SrAgZnSi2 [I-4m2], In substituting for Zn, 1 in 5 | r2SCAN | N(E) within ~0.4 eV of EF: 0.206 states/eV per atom
Cl₂CuO₂Sr₂ [No. 139], point defect v_Sr×, 35-site supercell | PBEsol | N(E) within ~0.4 eV of EF: 0.281 states/eV per atom
Pt₂ScSi₂ [No. 129] | r2SCAN-L | N(E) within ~0.4 eV of EF: 0.471 states/eV per atom
Ba₃Bi₄O₁₂ [No. 204], point defect Oᵢ×, 38-site supercell | SG4 | N(E) within ~0.4 eV of EF: 0.096 states/eV per atom
Ag₄BaMg₂Zn [No. 166], point defect Baᵢ×, 32-site supercell | PBEsol | N(E) within ~0.4 eV of EF: 0.439 states/eV per atom
LaZn5Ga7 [C2] | r2SCAN+rVV10 (remark: doubtful) | N(E) within ~0.4 eV of EF: 0.333 states/eV per atom
auricupride (AuCu₃), point defect Rh_Cu, 16.7% Rh doping | HISS | N(E) within ~0.4 eV of EF: 0.240 states/eV per atom
AlB₁₀Ta₄ [No. 191], point defect Nb_Ta (site 1 of 2), 8.33% Nb doping | HSE06 | N(E) within ~0.4 eV of EF: 0.212 states/eV per atom
AsCa₂Rh₃ [No. 166] | AM05 | N(E) within ~0.4 eV of EF: 0.572 states/eV per atom
Ni₃Sc₂Zn [No. 194] | HSE06 | N(E) within ~0.4 eV of EF: 0.461 states/eV per atom
S₃TeTi₂ [No. 6] | mBEEF | N(E) within ~0.4 eV of EF: 0.343 states/eV per atom
Ni2CuAl5 [R3m], neutral Ni vacancy (12-fold site), 32-atom cell | r2SCAN | N(E) within ~0.4 eV of EF: 0.393 states/eV per atom
NbRu₄Y₃ [No. 123], point defect v_Y× (14-fold site), 32-site supercell | BEEF-vdW | N(E) within ~0.4 eV of EF: 0.721 states/eV per atom
Ag₄Bi₃Mg₄Sb [No. 107] | HSE06 | N(E) within ~0.4 eV of EF: 0.152 states/eV per atom
W₂Zr₃ [No. 69] | SOGGA | N(E) within ~0.4 eV of EF: 1.402 states/eV per atom
CuPZr₄ [No. 124], point defect Zr_Cu×, 24-site supercell | LDA | N(E) within ~0.4 eV of EF: 0.889 states/eV per atom
As₆LaY₅ [No. 12] | PBEsol | N(E) within ~0.4 eV of EF: 0.138 states/eV per atom | Hill-averaged shear modulus GH: 50.78 GPa | isotropic Young's modulus in the Voigt–Reuss–Hill (VRH) scheme: 125.8 GPa | Poisson's ratio (Hill): 0.238 | longitudinal sound velocity vl (polycrystalline): 5.037 km/s | polycrystalline transverse sound velocity: 2.953 km/s
AlMn [No. 221], vanadium at the Mn position, sublattice concentration 1/16 | PBEsol | N(E) within ~0.4 eV of EF: 0.936 states/eV per atom | spin polarisation near the Fermi level: -62.83 % | net μ_spin per cell: 30.86 Bohr magnetons | largest local spin magnetic moment μ_spin: 2.144 Bohr magnetons
Al₂Yb [No. 227] | optB86b-vdW | N(E) within ~0.4 eV of EF: 0.474 states/eV per atom
AuCa₈Pt₅ [No. 82], point defect Sr_Ca (3-fold site), sublattice concentration 1/16 | r2SCAN+SOC | N(E) within ~0.4 eV of EF: 0.412 states/eV per atom
AsCTi₂ [No. 166], point defect Mn_Ti, sublattice concentration 1/14 | r2SCAN+rVV10 | N(E) within ~0.4 eV of EF: 0.546 states/eV per atom
Zr6RhAl2 [P-62m], neutral H interstitial, 27-atom cell | HSE06 | N(E) within ~0.4 eV of EF: 0.730 states/eV per atom
Zr3Ti2N5 [C2/m], Hf substituting for Zr (site 1 of 2), 1 in 15 | PBEsol | N(E) within ~0.4 eV of EF: 0.369 states/eV per atom
Al₄NiPt₄Ru₃ [No. 8], point defect v_Al× (next to 4 Pt and 3 Ru), 36-site supercell | r2SCAN | N(E) within ~0.4 eV of EF: 0.721 states/eV per atom